Compound  Space group  System  Theory  Result
tetragonal AlScN2  No. 141  biaxially strained by -1.5% in the (110) plane  r2SCAN  lowest zone-center optical phonon frequency (negative if imaginary) 89.86 cm⁻¹
monoclinic Bi2Sb2SSeTe4  No. 8  +1% strain applied along the [001] axis  r2SCAN+D3(BJ)  lowest zone-center optical phonon frequency (negative if imaginary) 35.34 cm⁻¹
Zn4SSe2Te  P-4m2  -  PBEsol+U+SOC  lowest zone-center optical phonon frequency (negative if imaginary) 50.45 cm⁻¹
rhombohedral β-CuCNS  -  -  PBEsol  lowest zone-center optical phonon frequency (negative if imaginary) 128.8 cm⁻¹; mean high-frequency relative permittivity 5.052; zero-frequency electronic refractive index (directional average) 2.248; birefringence Δn (n_e − n_o) 0.578
GaAl3P3Sb  Cm  at 1 GPa  PBEsol  lowest zone-center optical phonon frequency (negative if imaginary) 52.45 cm⁻¹
monoclinic MoP2  No. 12  at the lattice parameters of NbP2  PBEsol  lowest zone-center optical phonon frequency (negative if imaginary) 166.0 cm⁻¹
orthorhombic Mo3Nb2Ti  No. 38  -  PBEsol  lowest zone-center optical phonon frequency (negative if imaginary) 142.3 cm⁻¹; electron-phonon interaction constant lambda 0.567; average distance an electron travels between collisions at 300 K 5.441 nm
rhombohedral Ga5AsSb4  No. 160  -  r2SCAN  lowest zone-center optical phonon frequency (negative if imaginary) 35.97 cm⁻¹
trigonal Ga4P3As  No. 156  biaxially strained by -0.5% in the (11-20) plane  r2SCAN  lowest zone-center optical phonon frequency (negative if imaginary) 58.65 cm⁻¹; mean high-frequency relative permittivity 9.545; zero-frequency electronic refractive index (directional average) 3.090
V2Cu3  I4/mmm  on the lattice of V2Co3  r2SCAN  lowest zone-center optical phonon frequency (negative if imaginary) 140.0 cm⁻¹
rhombohedral SiNH6F  No. 160  -  r2SCAN+D3(BJ)  lowest zone-center optical phonon frequency (negative if imaginary) -238.9 cm⁻¹
SrAu2O2  I41/amd  -  SevenNet-l3i5 (machine-learned potential)  lowest zone-center optical phonon frequency (negative if imaginary) -88.23 cm⁻¹
orthorhombic CuNiRuNb  No. 47  -  HSEsol  lowest zone-center optical phonon frequency (negative if imaginary) 162.2 cm⁻¹
V5Pt  Cmmm  -  PBEsol  lowest zone-center optical phonon frequency (negative if imaginary) 136.5 cm⁻¹
orthorhombic CuNi2Mg3  No. 65  -  PET-OMat-S (machine-learned potential)  lowest zone-center optical phonon frequency (negative if imaginary) 30.13 cm⁻¹
TaB  Cmcm  +0.75% uniaxial strain along [001]  CHGNet 0.3.0 (machine-learned potential)  lowest zone-center optical phonon frequency (negative if imaginary) 96.14 cm⁻¹
cubic CaSiF6  No. 225  -  vdW-DF-cx  lowest zone-center optical phonon frequency (negative if imaginary) -88.73 cm⁻¹
SrLaO4  Cm  +0.75% biaxial strain in the (100) plane  r2SCAN  lowest zone-center optical phonon frequency (negative if imaginary) 98.12 cm⁻¹
BaSrF2  R-3m  +1.5% biaxial strain in the (0001) plane  PBEsol  lowest zone-center optical phonon frequency (negative if imaginary) 71.90 cm⁻¹
BaGaAlS4  P4/nbm  -  r2SCAN  lowest zone-center optical phonon frequency (negative if imaginary) 39.08 cm⁻¹; κ_l,avg (300 K) 4.211 W/m·K; in-plane (⊥ c) lattice thermal conductivity at 300 K 2.298 W/m·K; lattice thermal conductivity κ_L along c at 300 K 8.037 W/m·K; average κ_L at 300 K (isotopically pure) 4.246 W/m·K
Mg3AlGaSe6  R3m  -1.5% uniaxial strain along [1-100]  r2SCAN+D3(BJ)  lowest zone-center optical phonon frequency (negative if imaginary) 21.56 cm⁻¹
tetragonal InAuRa2O4  No. 123  biaxially strained by +1.5% in the (110) plane  r2SCAN  lowest zone-center optical phonon frequency (negative if imaginary) 53.56 cm⁻¹
orthorhombic CdHgSe2  No. 26  -  Stillinger-Weber (force field)  lowest zone-center optical phonon frequency (negative if imaginary) 52.53 cm⁻¹
rhombohedral ZnTe  No. 160  -  PBEsol  lowest zone-center optical phonon frequency (negative if imaginary) 26.02 cm⁻¹
orthorhombic MgSiAs2  No. 33  -  PBEsol  lowest zone-center optical phonon frequency (negative if imaginary) 56.25 cm⁻¹; mean high-frequency relative permittivity 10.14; zero-frequency electronic refractive index (directional average) 3.184
KIF6  R-3  -  r2SCAN+D4  lowest zone-center optical phonon frequency (negative if imaginary) -98.97 cm⁻¹; mean high-frequency relative permittivity 2.419; zero-frequency electronic refractive index (directional average) 1.555; birefringence Δn (n_e − n_o) 0.033
cubic AgCdYCa  No. 216  -  HSE06  lowest zone-center optical phonon frequency (negative if imaginary) 61.18 cm⁻¹
tetragonal SnCeO4  No. 123  -  r2SCAN  lowest zone-center optical phonon frequency (negative if imaginary) -236.8 cm⁻¹
tetragonal AuNaF4  No. 140  -  SevenNet-l3i5 (machine-learned potential)  lowest zone-center optical phonon frequency (negative if imaginary) 43.34 cm⁻¹
orthorhombic Sn2AgNi2Pd  No. 65  biaxially strained by +1.6% in the (100) plane  r2SCAN  lowest zone-center optical phonon frequency (negative if imaginary) 30.96 cm⁻¹
orthorhombic In5As2Sb3  No. 44  -4.5% biaxial (001) strain at constant perpendicular cell length  PET-OMat-S (machine-learned potential)  lowest zone-center optical phonon frequency (negative if imaginary) 16.40 cm⁻¹
Li2AgBiF6  R3  -  PBEsol  lowest zone-center optical phonon frequency (negative if imaginary) 68.27 cm⁻¹; mean high-frequency relative permittivity 3.093; zero-frequency electronic refractive index (directional average) 1.759; birefringence Δn (n_e − n_o) -0.032